We ran optB88-vdW//rev-vdW-DF2 on the reaction Ru(Me-amd)2(CO)2* → Ru(Me-amd)2(CO)* + CO* on Ru(10-15) precovered with 5.9 Si per nm² (1.69 nm² cell, Me-amd: N,N'-dimethylacetamidinate) (remark: the same calculation in rev-vdW-DF2 missed its lab check on clean surfaces' barriers; no saddle, as the path falls straight to the products) and found that its maximum energy along the proposed reaction path, relative to the gas-phase reactant is -2.64 eV.

We ran rev-vdW-DF2 on the reaction Si2Cl6* → 2 SiCl3* on Si-terminated NbSi2(10-12) precovered with 13.7 F per nm² (supercell area of 1.53 nm²) (remark: this method missed its lab check on clean surfaces' barriers; the barrier may be too high, as the path starts above the reactants' lowest state; the surface itself rearranges; the layer rearranges into a higher form than its reference, and a lower one may exist; may include a further rebuilding of the surface; no saddle, and the path may rise further) and found that its maximum energy along the proposed reaction path, relative to the gas-phase reactant is 2.80 eV.

We ran r2SCAN+rVV10//rev-vdW-DF2 on H2O2* dissociation to 2 OH* on Mo(110) with 2.3 ethylcyclopentadienyl (EtCp) per nm² (supercell area of 1.75 nm²) (remark: the same calculation in rev-vdW-DF2 missed its lab check on clean surfaces' barriers; any barrier to entering the layer is left out; no saddle, as the path falls straight to the products; the top lies below the separated reactants or products) and found that its maximum energy along the proposed reaction path, relative to the gas-phase reactant is -0.60 eV.

We ran RPBE//rev-vdW-DF2 on the reaction HCOOH* → COOH* + H* on Rh(211) precovered with 1.7 acac per nm² (1.78 nm² cell, acac: acetylacetonate) (remark: any barrier to entering the layer is left out; no saddle, as the path falls straight to the products) and found that its maximum energy along the proposed reaction path, relative to the gas-phase reactant is 0.08 eV.